compound; case; functional; result
transition state in the aqueous cleavage of the Ti-O bond of TiF3-OTi(OH)3 (a cluster model of TiO2) by acid hydrolysis with H3O⁺; "3 further explicit waters, etchant at 1 mol/L, hydrolysis; at this point: Ti-O breaks"; ωB97M-V/SMD//B3LYP-D4; "WBI(Ti–O_leaving) 0.04; IAO charge on the central Ti atom 1.68 e; q_IAO(leaving O) -0.76 e"
first intermediate on the reaction profile for Ti-O bond breaking in water with NH3 as the etchant (TiO2 represented by the Ti(OH)3-OTi(OH)3 cluster); "3 further explicit waters, etchant at 1 mol/L, a path on which the metal first binds the new group; at this point: with the bond whole and a new group other than water on the metal"; ωB97M-V/SMD//B3LYP-D4; "WBI(Ti–O_leaving) 0.57; IAO charge on the central Ti atom 1.39 e; q_IAO(leaving O) -0.76 e; WBI(Ti–N, new bond) 0.37"
first intermediate in the aqueous cleavage of the Ti-O bond of Ti(OH)3-OTi(OH)3 (a cluster model of TiO2) by two HF; "3 further explicit waters, etchant at 1 mol/L, its parts already together, a path on which the metal first binds the new group; at this point: with the bond whole and a new group other than water on the metal"; ωB97M-V/SMD//B3LYP-D4; "WBI(Ti–O_leaving) 0.87; IAO charge on the central Ti atom 1.51 e; q_IAO(leaving O) -0.74 e; WBI(Ti–F, new bond) 0.17"
third intermediate in the aqueous cleavage of the Ti-O bond of Ti(OH)3-OTi(OH)3 (a cluster model of TiO2) by HF2⁻; "3 further explicit waters, etchant at 1 mol/L, a path on which the metal first binds the new group; at this point: with the bond whole and a new group other than water on the metal"; ωB97M-V/SMD//B3LYP-D4; "WBI(Ti–O_leaving) 0.45; IAO charge on the central Ti atom 1.49 e; q_IAO(leaving O) -0.82 e"
third transition state in the aqueous cleavage of the Ti-O bond of TiF3-OTi(OH)3 (a cluster model of TiO2) by F⁻; "3 further explicit waters, etchant at 1 mol/L, a path on which the metal first binds the new group; at this point: Ti-O breaks"; ωB97M-V/SMD//B3LYP-D4; "WBI(Ti–O_leaving) 0.04; IAO charge on the central Ti atom 1.64 e; q_IAO(leaving O) -0.78 e"
the third transition state in the aqueous cleavage of the Ti-O bond of TiF3-OTi(OH)3 (a cluster model of TiO2) by HCl; "3 further explicit waters, etchant at 1 mol/L, its parts already together, a path on which the metal first binds the new group; at this point: Ti-O breaks"; ωB97M-V/SMD//B3LYP-D4; "WBI(Ti–O_leaving) 0.03; IAO charge on the central Ti atom 1.53 e; q_IAO(leaving O) -0.76 e"
third transition state in the aqueous cleavage of the Ti-O bond of Ti(OH)3-OSi(OH)3 (a cluster model of a silicate of Ti) by HF; "3 further explicit waters, etchant at 1 mol/L, a path on which the metal first binds the new group; at this point: Ti-O breaks"; ωB97M-V/SMD//B3LYP-D4; "WBI(Ti–O_leaving) 0.07; IAO charge on the central Ti atom 1.58 e; q_IAO(leaving O) -0.91 e"
first intermediate in the aqueous cleavage of the Ti-O bond of Ti(OH)3-OTi(OH)3 (a cluster model of TiO2) by HF with H3O⁺; "3 further explicit waters, etchant at 1 mol/L, its parts already together, a path on which the metal first binds the new group; at this point: with the bond whole and a new group other than water on the metal"; ωB97M-V/SMD//B3LYP-D4; "WBI(Ti–O_leaving) 0.95; IAO charge on the central Ti atom 1.53 e; q_IAO(leaving O) -0.69 e; WBI(Ti–F, new bond) 0.76"
TS2 structure on the Ti–O cleavage pathway of Ti(OH)3-OTi(OH)3 (a molecular model of TiO2) reacting with NH3 in water; "3 further explicit waters, etchant at 1 mol/L, a path on which the metal first binds the new group; at this point: H transfer"; ωB97M-V/SMD//B3LYP-D4; "WBI(Ti–O_leaving) 0.70; IAO charge on the central Ti atom 1.52 e; q_IAO(leaving O) -0.81 e"
second transition state in the aqueous cleavage of the Ti-O bond of Ti(OH)3-OSi(OH)3 (a cluster model of a silicate of Ti) by H3PO4; "3 further explicit waters, etchant at 1 mol/L, a path on which the metal first binds the new group; at this point: H transfer"; ωB97M-V/SMD//B3LYP-D4; "WBI(Ti–O_leaving) 0.43; IAO charge on the central Ti atom 1.43 e; q_IAO(leaving O) -0.93 e"
second intermediate in the aqueous cleavage of the Ti-O bond of Ti(OH)3-OSi(OH)3 (a cluster model of a silicate of Ti) by F⁻; "3 further explicit waters, etchant at 1 mol/L, a path on which the metal first binds the new group; at this point: with the bond whole and a new group other than water on the metal"; ωB97M-V/SMD//B3LYP-D4; "WBI(Ti–O_leaving) 0.24; IAO charge on the central Ti atom 1.48 e; q_IAO(leaving O) -0.88 e; WBI(Ti–F, new bond) 0.67"
the first transition state in the aqueous cleavage of the Ti-O bond of Ti(OH)3-OSi(OH)3 (a cluster model of a silicate of Ti) by H2O2 (keeping its O-O bond); "3 further explicit waters, etchant at 1 mol/L, a path on which the metal first binds the new group; at this point: Ti-O forms"; ωB97M-V/SMD//B3LYP-D4; "WBI(Ti–O_leaving) 0.20; IAO charge on the central Ti atom 1.52 e; q_IAO(leaving O) -0.89 e; Wiberg bond index of the forming Ti–O bond 0.05"
second transition state of F⁻ attack on the TiO2 model cluster Ti(OH)2F-OTi(OH)3 in aqueous solution (Ti–O cleavage pathway); "3 further explicit waters, etchant at 1 mol/L, a path on which the metal first binds the new group; at this point: H transfer"; ωB97M-V/SMD//B3LYP-D4; "WBI(Ti–O_leaving) 0.58; IAO charge on the central Ti atom 1.49 e; q_IAO(leaving O) -0.85 e"
fifth transition state in the aqueous cleavage of the Ti-O bond of Ti(OH)3-OTi(OH)3 (a cluster model of TiO2) by HO2⁻ (keeping its O-O bond); "3 further explicit waters, etchant at 1 mol/L, a path on which the metal first binds the new group; at this point: Ti-O breaks"; ωB97M-V/SMD//B3LYP-D4; "WBI(Ti–O_leaving) 0.09; IAO charge on the central Ti atom 1.48 e; q_IAO(leaving O) -0.85 e"